Simulation summary

N2O adsorbed on Ru(0001) precovered with 1.3 hfac per nm², 1.59 nm² cell, hfac: hexafluoroacetylacetonate by optB88-vdW//rev-vdW-DF2 (remark: the same calculation in rev-vdW-DF2 missed its lab check on clean surfaces; an adsorbed state may be short-lived; the clean surface's cell may differ in width) => change in adsorption energy relative to the clean surface (positive = weaker binding) 0.04 eV
MoO2I on O/Mo(110) at an O precoverage of 10.7 atoms/nm², 1.12 nm² surface supercell by optB88-vdW//rev-vdW-DF2 (remark: the same calculation in rev-vdW-DF2 missed its lab check on clean surfaces; the layer rearranges into a higher form than its reference, and a lower one may exist; a bond is so stretched that an adsorbate may be little more than its pieces; an adsorbed state may be short-lived; the layer has a lower arrangement that the search missed) => change in adsorption energy relative to the clean surface (positive = weaker binding) 2.13 eV